At the r2SCAN level, the (100) face of L12 LaPd₃ (a half layer of Pd termination above LaPd) shows an outward relaxation of surface Pd atoms relative to the slab center of -0.32 Å.
According to r2SCAN+rVV10, the (010) surface of Hg3CdTe4 (space group Pmn21) (ending in Hg2Te2 over HgCdTe2) has an outward relaxation of surface Hg atoms relative to the slab center of -0.71 Å and an outward relaxation of surface Te atoms relative to the slab center of 0.27 Å.
According to r2SCAN+rVV10, the (40-1) surface of Au3Sn2Sb2 (space group C2/m) (ending in Sn over Au) has an outward relaxation of surface Sn atoms relative to the slab center of -0.05 Å.
At the r2SCAN+U level, the (100) face of MgNiO₃ (space group Pnma) (2 O termination above Mg) shows an outward relaxation of surface O atoms relative to the slab center of -0.17 Å.
According to r2SCAN, the (001) surface of K3NdV2O8 (space group P21/m) (ending in O (out of KVO2) over KVO (out of KVO2) and 2 O) has an outward relaxation of surface O atoms relative to the slab center of -0.23 Å.
At the r2SCAN level, the (110) surface of Zr2Pd3Cu (space group P4mm) (ending in Zr2Pd3Cu over Zr2Pd3Cu) shows an outward relaxation of surface Zr atoms relative to the slab center of -0.01 Å and an outward relaxation of surface Cu atoms relative to the slab center of -0.09 Å.
At the r2SCAN level, the (101) face of Ho₂SbO₂ (space group I4/mmm) (a half layer of Sb termination above O) shows an outward relaxation of surface Sb atoms relative to the slab center of -0.66 Å.
At the r2SCAN level, the (101̄1) face of tysonite-type BiF₃ (F termination above a half layer of F, a half layer of F and Bi) shows an outward relaxation of surface F atoms relative to the slab center of -0.17 Å.
At the r2SCAN level, the (100) surface of β-ZnP2 (space group P21/c) (ending in Zn over P) shows an outward relaxation of surface Zn atoms relative to the slab center of -0.37 Å.
At the r2SCAN level, the (110) surface of V3Co (space group Pm-3n) (ending in half a plane of V over V and Co) shows an outward relaxation of surface V atoms relative to the slab center of -0.24 Å.
According to r2SCAN, the (100) surface of Ti3P-type Nb3Si (space group P42/n) (ending in Nb over Si) has an outward relaxation of surface Nb atoms relative to the slab center of -0.26 Å.
At the r2SCAN+rVV10 level, the (101) face of C₇H₆AgF₃N₄O₃S (space group P2₁) (H termination above F (out of CNHF), CNH (out of CNHF) and 2 C) shows an outward relaxation of surface H atoms relative to the slab center of -0.42 Å.